First-principles data

As$_2$Te$_3$ (arsenic tritelluride) (R3c), (01$\bar{1}$5) surface plane
functional: r2SCAN+rVV10
surface energy γ: 0.29 J m-2

FeIr$_5$ (Cmmm), (131) surface plane
functional: r2SCAN
surface energy γ: 2.43 J m-2

LiBe4H5(BH4)4 (P4/nmm), (101) surface
functional: r2SCAN
surface energy γ: 0.04 J m-2

CrMnFeC (Pna2$_1$), (111) surface plane
functional: r2SCAN
surface energy γ: 2.28 J m-2

Cs$_2$Mn$_3$S$_4$ (Ibam), (001) surface plane
functional: r2SCAN
surface energy γ: 0.29 J m-2

CuCdAlTe$_3$ (Cm), (010) surface plane
functional: r2SCAN+rVV10
surface energy γ: 0.45 J m-2

Ba$_4$P$_2$S (I$\bar{4}$2d), (100) surface plane
functional: r2SCAN+rVV10
remark: may be polar
surface energy γ: 0.83 J m-2

(101)-oriented ordered Rb0.5Li0.5NO3 surface (P-421m, No. 113)
functional: r2SCAN
surface energy γ: 0.09 J m-2

V$_2$Fe$_4$BeSi (R$\bar{3}$m), (01$\bar{1}$8) surface plane, NM calculation
functional: r2SCAN
surface energy γ: 3.37 J m-2

weberite-type Ag$_2$NiCrF$_7$ (Imma), (011) surface plane
functional: r2SCAN+U
remark: may be polar
surface energy γ: 0.81 J m-2

Cs9TaAs8I6 (P4), (121) surface
functional: r2SCAN+rVV10
remark: perhaps lowered by a distortion
surface energy γ: 0.23 J m-2

Ni$_3$Pd$_5$Ag (I4mm), (107) surface plane
functional: PBEsol
surface energy γ: 1.82 J m-2

B$_4$C (boron carbide) (Cc), (011) surface plane
functional: r2SCAN
remark: may be polar
surface energy γ: 3.42 J m-2

Nb6Mn6ZnGaSi4 (Pmm2), (102) surface
functional: r2SCAN
surface energy γ: 2.04 J m-2

Mn$_3$Ir (P6$_3$/mmc), (0001) surface plane
functional: r2SCAN
surface energy γ: 1.76 J m-2

PaSc3Ir4Sb4 (P-43m), (210) surface
functional: r2SCAN
surface energy γ: 1.36 J m-2